First-principles data

According to r2SCAN+U, U₂(C₂O₄)F₆·2H₂O (C2/c) (300 K) has a grain-interior phonon thermal conductivity parallel to b at 100 nm grain size of 1.2 W m⁻¹ K⁻¹.

According to r²SCAN, SrMg₃(CO₃)₄ (R32) (600 K) has a lattice contribution to the thermal conductivity along a within one grain of size 100 nm of 2.2 W m⁻¹ K⁻¹, a grain-interior phonon thermal conductivity parallel to b at 100 nm grain size of 2.2 W m⁻¹ K⁻¹ and a c-axis lattice thermal conductivity of a single 100 nm grain of 1.9 W m⁻¹ K⁻¹.

At the r²SCAN level, RbLu(SO₄)₂ (P2/c) (600 K) shows a grain-interior phonon thermal conductivity parallel to b at 100 nm grain size of 1.1 W m⁻¹ K⁻¹.

According to r²SCAN, SrPO3F (P21/c) (at 600 K) has a lattice contribution to the thermal conductivity along a within one grain of size 100 nm of 1.3 W m⁻¹ K⁻¹, a grain-interior phonon thermal conductivity parallel to b at 100 nm grain size of 1.4 W m⁻¹ K⁻¹ and a c-axis lattice thermal conductivity of a single 100 nm grain of 1.3 W m⁻¹ K⁻¹.

According to r²SCAN, Ce2(CN2)N2 (P-3m1) (at 300 K) has a lattice contribution to the thermal conductivity along a within one grain of size 100 nm of 8.7 W m⁻¹ K⁻¹, a grain-interior phonon thermal conductivity parallel to b at 100 nm grain size of 8.7 W m⁻¹ K⁻¹ and a c-axis lattice thermal conductivity of a single 100 nm grain of 3.0 W m⁻¹ K⁻¹.

According to r2SCAN+rVV10, CuVO₄ (Imma) (600 K) has a lattice contribution to the thermal conductivity along a within one grain of size 100 nm of 7.4 W m⁻¹ K⁻¹, a grain-interior phonon thermal conductivity parallel to b at 100 nm grain size of 3.4 W m⁻¹ K⁻¹ and a c-axis lattice thermal conductivity of a single 100 nm grain of 0.68 W m⁻¹ K⁻¹.

According to r²SCAN, Sr6Co(CN2)2N3 (P21212) (at 300 K) has a c-axis lattice thermal conductivity of a single 100 nm grain of 2.1 W m⁻¹ K⁻¹.

According to r²SCAN, Sn₃W(PO₄)₆ (R3) (300 K) has a lattice contribution to the thermal conductivity along a within one grain of size 100 nm of 1.3 W m⁻¹ K⁻¹, a grain-interior phonon thermal conductivity parallel to b at 100 nm grain size of 1.3 W m⁻¹ K⁻¹ and a c-axis lattice thermal conductivity of a single 100 nm grain of 1.1 W m⁻¹ K⁻¹.

According to r²SCAN, RbVO₃ (Pbcm) (300 K) has a lattice contribution to the thermal conductivity along a within one grain of size 100 nm of 0.70 W m⁻¹ K⁻¹, a grain-interior phonon thermal conductivity parallel to b at 100 nm grain size of 1.1 W m⁻¹ K⁻¹ and a c-axis lattice thermal conductivity of a single 100 nm grain of 2.4 W m⁻¹ K⁻¹.

According to r²SCAN, RbGaCr₂O₈ (C2/m) (300 K) has a lattice contribution to the thermal conductivity along a within one grain of size 100 nm of 1.2 W m⁻¹ K⁻¹, a grain-interior phonon thermal conductivity parallel to b at 100 nm grain size of 2.1 W m⁻¹ K⁻¹ and a c-axis lattice thermal conductivity of a single 100 nm grain of 0.62 W m⁻¹ K⁻¹.

According to r²SCAN, NaLa(CO₃)₂ (Pmc2₁) (300 K) has a lattice contribution to the thermal conductivity along a within one grain of size 100 nm of 1.8 W m⁻¹ K⁻¹, a grain-interior phonon thermal conductivity parallel to b at 100 nm grain size of 1.3 W m⁻¹ K⁻¹ and a c-axis lattice thermal conductivity of a single 100 nm grain of 1.9 W m⁻¹ K⁻¹.

According to r2SCAN+U, Mn₂(SO₄)₃ (R3̄) (600 K) has a lattice contribution to the thermal conductivity along a within one grain of size 100 nm of 1.3 W m⁻¹ K⁻¹, a grain-interior phonon thermal conductivity parallel to b at 100 nm grain size of 1.3 W m⁻¹ K⁻¹ and a c-axis lattice thermal conductivity of a single 100 nm grain of 1.1 W m⁻¹ K⁻¹.